Computed values

Within DD-PBE0 on HSE06 geometries, a nearest-neighbor V_{Si}–P_{Ge} pair in zinc-blende SiGe (an ordered alloy, charge -1, spin 1, about C3v symmetry, nucleus: Si with 4 Ge at 2.40 Å, 6.17 Å from the atom with the most spin, mean of 3 alike) (remark: the ground state is unsure; the isotropic part lacks core polarization) is found to have an isotropic ²⁹Si hyperfine coupling a of -4.85 MHz and an axial ²⁹Si hyperfine coupling b (A∥ = a + 2b) of -0.67 MHz.